HSE06 hybrid DFT predicts that Cu15Hg8ReSi8Te24S8 in P1 has a calculated electronic band gap of 0.41 eV.
HSE06 hybrid DFT predicts that CdIn4Sb4S in R3m, #160 (remark: without spin-orbit coupling) has a calculated electronic band gap of 0.29 eV.
HSE06 hybrid DFT predicts that Pr2C2S in C2/m, #12 (remark: 4f levels left out) has a calculated electronic band gap of 0.00 eV.
HSE06 hybrid DFT predicts that CuIn2AsTe2 in I-4m2, #119 has a calculated electronic band gap of 0.61 eV.
In experiments on WSi2 (hexagonal, P6222), the band gap is 0.4 eV (film, resistivity vs temperature). r2SCAN meta-GGA predicts that hexagonal WSi2 in P6222 has a calculated electronic band gap of 0.12 eV.
B3LYP predicts that Si28BC3 in I-43m, #217 has a calculated electronic band gap of 0.00 eV.
HSE06 hybrid DFT predicts that LaZn2PN4 in I-42m, #121 has a calculated electronic band gap of 3.21 eV.
r2SCAN+rVV10 predicts that CsDy5S8 in C2/m, #12 (remark: 4f levels left out) has a calculated electronic band gap of 2.45 eV.
r2SCAN+rVV10 predicts that LuCoSn in Pnma, #62 has a calculated electronic band gap of 0.00 eV.
HSE06 hybrid DFT predicts that MnCr2O8 in P-3, #147 has a calculated electronic band gap of 2.82 eV.
r2SCAN+rVV10 gives magnesium thiochromite in Fd-3m, #227 a calculated electronic band gap of 1.66 eV.
r2SCAN meta-GGA gives Zr2Ni3Al5 in R3m, #160 a calculated electronic band gap of 0.00 eV.
HSE06 hybrid DFT gives Cs2ZnTe2 in Ibam, #72 a calculated electronic band gap of 2.92 eV.
In experiments on HfO2 (amorphous), the band gap is 5.7 eV (electron energy loss spectroscopy). HSE06 hybrid DFT predicts that t-hafnium dioxide has a calculated electronic band gap of 6.35 eV.
an optimally tuned hybrid with spin-orbit coupling gives Cu2InAlSe3S in P1, #1 a calculated electronic band gap of 1.74 eV.
HSE06 hybrid DFT gives Sm3TmO6 in R-3 (remark: 4f levels left out) a calculated electronic band gap of 5.61 eV.
G0W0 with spin-orbit coupling gives Ga2SiTe in I-42d, #122 a calculated electronic band gap of 1.43 eV.
r2SCAN meta-GGA predicts that Ca4AlZr4Ge7O28 in P1, #1 has a calculated electronic band gap of 0.65 eV.
r2SCAN meta-GGA gives NaCaLaRuO6 in Pc, #7 a calculated electronic band gap of 0.00 eV.
r2SCAN meta-GGA gives NbAu2 in P6/mmm, #191 a calculated electronic band gap of 0.00 eV.
r2SCAN+U gives Ni5MnO4(BO3)2 in Pnma, #62 a calculated electronic band gap of 1.10 eV.
r2SCAN meta-GGA predicts that Mg2ZnO3 in P-3m1, #164 has a calculated electronic band gap of 3.91 eV.
HSE06 hybrid DFT predicts that Sr4V4O11 in C2, #5 has a calculated electronic band gap of 2.65 eV.
r2SCAN meta-GGA predicts that LuZrCN in P4/mmm, #123 has a calculated electronic band gap of 0.00 eV.
HSE06 hybrid DFT gives Cu8Sn3RuSe4S8 in Cm, #8 a calculated electronic band gap of 0.68 eV.
r2SCAN meta-GGA gives TaGa in Cmcm a calculated electronic band gap of 0.00 eV.
G0W0 with spin-orbit coupling gives Ga2AlTe3 in C2/m, #12 a calculated electronic band gap of 2.21 eV.
HSE06 hybrid DFT gives Pb3GeS4 in Pm, #6 a calculated electronic band gap of 1.60 eV.
DD-RSH-CAM with spin-orbit coupling gives InSiSe3 in P-31m, #162 a calculated electronic band gap of 1.89 eV.
G0W0 with spin-orbit coupling gives Bi3InS6 in P2_1/m, #11 a calculated electronic band gap of 1.75 eV.
r2SCAN+U predicts that orthorhombic lanthanum iron oxide has a calculated electronic band gap of 2.69 eV.
r2SCAN meta-GGA gives CaCu2Zn9 in I4_1/amd, #141 a calculated electronic band gap of 0.00 eV.